MgPb2SnS4 [C2/m] was studied in PBEsol, where its lowest optical phonon at the zone centre (negative if imaginary) equals 51.49 cm⁻¹.
Within r2SCAN+D3(BJ), C$_{22}$H$_{18}$O$_{2}$ [P-1] (0.5 GPa) is found to have a lowest optical phonon at the zone centre (negative if imaginary) of 43.57 cm⁻¹.
Mg2Nb2O7 [C2/m] was studied in MACE-MPA-0 (machine-learned potential), where its lowest optical phonon at the zone centre (negative if imaginary) equals 44.43 cm⁻¹.
Within HSE06+D3, CS2 [Pnma] is found to have a lowest optical phonon at the zone centre (negative if imaginary) of 21.71 cm⁻¹.
Ta$_{3}$WTi$_{2}$C$_{6}$ [P-3m1] was studied in MACE-MPA-0 (machine-learned potential), where its lowest optical phonon at the zone centre (negative if imaginary) equals 27.71 cm⁻¹.
Within PET-OMat-S+D3(BJ) (machine-learned potential), Cs$_{2}$Sb$_{2}$TeSe$_{3}$ [P1] is found to have a lowest optical phonon at the zone centre (negative if imaginary) of 20.76 cm⁻¹.
Within HSE06, MgYRh$_{2}$Ge$_{2}$ [P-3m1] is found to have a lowest optical phonon at the zone centre (negative if imaginary) of 117.0 cm⁻¹.
Within SOGGA, Hf$_{4}$Si$_{2}$CO [P-3m1] is found to have a lowest optical phonon at the zone centre (negative if imaginary) of 66.07 cm⁻¹.
La$_{2}$Lu$_{2}$In$_{2}$O [I4/mmm] was studied in MACE-MPA-0 (machine-learned potential), where its lowest optical phonon at the zone centre (negative if imaginary) equals 63.56 cm⁻¹.
Eu2BiSb2 [Immm] was studied in PET-OMat-S (machine-learned potential), where its lowest optical phonon at the zone centre (negative if imaginary) equals 47.61 cm⁻¹.
CoAuAgIn [F-43m] was studied in MACE-MPA-0 (machine-learned potential) (remark: not the ground state), where its lowest optical phonon at the zone centre (negative if imaginary) equals 86.46 cm⁻¹.
Within r²SCAN, Mg$_{3}$BN$_{3}$ (magnesium boron nitride) [P4/mmm] (biaxial ε$_{∥}$ = -0.75%, (100) plane) is found to have a lowest optical phonon at the zone centre (negative if imaginary) of 150.1 cm⁻¹.
Within rVV10, In$_{2}$PdHg$_{2}$Cl$_{8}$ [C2/m] is found to have a lowest optical phonon at the zone centre (negative if imaginary) of 28.36 cm⁻¹.
Pb$_{4}$ZnSeTe$_{4}$ [Cm] was studied in PET-MAD-S 1.6 (machine-learned potential), where its lowest optical phonon at the zone centre (negative if imaginary) equals 24.09 cm⁻¹.
Within PBEsol, LaCdPO [R-3m] is found to have a lowest optical phonon at the zone centre (negative if imaginary) of 67.78 cm⁻¹.
Sc$_{3}$GaAl$_{4}$N$_{8}$ [Cm] was studied in MACE-MPA-0+D3(BJ) (machine-learned potential), where its lowest optical phonon at the zone centre (negative if imaginary) equals 110.9 cm⁻¹.
BeHgGe2As4 [I-42m] was studied in PET-MAD-S 1.6 (machine-learned potential), where its lowest optical phonon at the zone centre (negative if imaginary) equals 56.28 cm⁻¹.
Co$_{2}$MnPd [P4/nmm] was studied in LDA, where its lowest optical phonon at the zone centre (negative if imaginary) equals 95.33 cm⁻¹.
Within MACE-MPA-0 (machine-learned potential), K$_{3}$CeAs$_{2}$S$_{8}$ [P2$_{1}$/c] is found to have a lowest optical phonon at the zone centre (negative if imaginary) of 14.27 cm⁻¹.
Within EAM (force field), Pt$_{5}$Ni$_{3}$ [I-4m2] is found to have a lowest optical phonon at the zone centre (negative if imaginary) of 81.20 cm⁻¹.
Au$_{4}$Ag$_{2}$Cd$_{3}$ [C2/m] was studied in PET-OMAD-S (machine-learned potential), where its lowest optical phonon at the zone centre (negative if imaginary) equals 24.75 cm⁻¹.
C$_{5}$H$_{7}$N$_{3}$O$_{3}$ [P2$_{1}$/c] (2 GPa) was studied in r2SCAN+D3(BJ), where its lowest optical phonon at the zone centre (negative if imaginary) equals 38.83 cm⁻¹.
Sc$_{3}$InN$_{4}$ [Pm-3m] (biaxial ε$_{∥}$ = +2%, (001) plane) was studied in PBEsol, where its lowest optical phonon at the zone centre (negative if imaginary) equals 143.8 cm⁻¹.
Within HSE06, Nb$_{2}$NiAl$_{3}$ [R-3m] is found to have a lowest optical phonon at the zone centre (negative if imaginary) of 134.1 cm⁻¹.
PdCu$_{2}$In$_{2}$ [R-3m] was studied in PBEsol, where its lowest optical phonon at the zone centre (negative if imaginary) equals 76.30 cm⁻¹.
CsClF$_{6}$ [R-3] was studied in PET-MAD-S 1.6+D3(BJ) (machine-learned potential), where its lowest optical phonon at the zone centre (negative if imaginary) equals 77.35 cm⁻¹.
Within r2SCAN+D3(BJ), C$_{18}$Br$_{6}$ [Fdd2] (3 GPa) is found to have a lowest optical phonon at the zone centre (negative if imaginary) of 22.01 cm⁻¹.
V2Fe3Ni3 [Pmmm] was studied in PET-OMat-S (machine-learned potential), where its lowest optical phonon at the zone centre (negative if imaginary) equals 162.4 cm⁻¹.
Within SevenNet-0 (machine-learned potential), Hg$_{2}$Cd$_{5}$S$_{7}$ [I-4m2] is found to have a lowest optical phonon at the zone centre (negative if imaginary) of 16.83 cm⁻¹.
Mo$_{7}$Co [R-3m] was studied in PBEsol (remark: not the ground state), where its lowest optical phonon at the zone centre (negative if imaginary) equals 126.6 cm⁻¹.
FeRuCo16 [C2/m] was studied in MACE-MPA-0 (machine-learned potential), where its lowest optical phonon at the zone centre (negative if imaginary) equals 99.43 cm⁻¹.
Within SevenNet-0 (machine-learned potential), PdCo$_{2}$AsTe [P2$_{1}$/m] is found to have a lowest optical phonon at the zone centre (negative if imaginary) of 58.61 cm⁻¹.